rev-vdW-DF2 run on amorphous InGaZnO4 surface with 6.9 OH groups per nm², band of the O-H stretch of OH bonded to Ga and In (one mode per cell) at the reacting site before the step O-H* + ZnEt2 → O-ZnEt* + C2H6, cell area 1.2 nm² (remark: such values missed their lab check in r2SCAN+rVV10; one small patch, and a learned potential made the glass) finished: harmonic vibrational wavenumber ν̃ = 3668 cm^-1
PBEsol run on Si(001)-2×1 surface without adsorbates, band of the Si-H stretch of SiH bonded to three Si (one mode per cell) at the reacting site after the step SiH3Cl(g) → SiH2Cl* + H* (at neighbouring atoms of two dimers in one row (bare Si and bare Ge)), cell area 2.4 nm² (remark: the product may have lower forms) finished: harmonic vibrational wavenumber ν̃ = 2085 cm^-1
RPBE at r²SCAN's lattice run on o-hafnium oxide in No. 29, H_i-Ta_Hf, charge -1, C1 symmetry, local vibrational mode: the 3rd highest of 3 finished: ω_harm = 969 cm^-1
rev-vdW-DF2 run on β-Si3N4(0001) with 6.0 NH2 and 6.0 NH per nm², band of the bend of NH bonded to two Si (mixed with the antisymmetric Si-N stretch of NH bonded to two Si; one mode per cell) at the reacting site after the step N-H* + Hf(OMe)4 → N-Hf(OMe)3* + MeOH, 1.5 nm² cell (remark: such values missed their lab check in r2SCAN+rVV10; the product may have lower forms) finished: harmonic vibrational wavenumber ν̃ = 1132 cm^-1
rev-vdW-DF2 run on (101)-oriented alpha-cristobalite SiO2 with 4.9 Q3 Si-OH surface sites per nm², band of the bend of OH bonded to Mg and Si (one mode per cell) at the reacting site after the step O-SiMe3* + MgCp2 → O-Mg(C5H5)* + Si(C5H5)Me3 (earlier: SiMe3(NMe2) binds at O-H and loses NMe2 as HNMe2), cell area 1.6 nm² (remark: such values missed their lab check in r2SCAN+rVV10; the product may have lower forms) finished: harmonic vibrational wavenumber ν̃ = 976 cm^-1
r²SCAN+rVV10 run on bare Rh(111), band of the C-H stretch of CH3 bonded to N (the higher in wavenumber of 2 such; 2 modes per cell) at the reacting site before the step NMe2* + H* → HNMe2 (earlier: HNMe2 dissociates at a bond to H), 1.0 nm² cell (remark: such values missed their lab check in r2SCAN+rVV10) finished: ω_harm (intensity-weighted mean) = 2997 cm^-1, Morse-estimated fundamental ν01 = 2854 cm^-1, harmonic wavenumber with deuterium substituted for hydrogen = 2193 cm^-1